First-principles data

NaCl-type yttrium monobismuthide, (001) slab, 18.7 Å thick layer by GGA-PBE (remark: doubtful: it includes the strain energy of another functional's geometry) -> surface energy 0.44 J/m2
ordered Sn₀.₅Ge₀.₅Te (space group R3m), (11-20) slab, 10.7 Å thick layer by r2SCAN meta-GGA (remark: doubtful: it includes the strain energy of another functional's geometry) -> surface energy 0.27 J/m2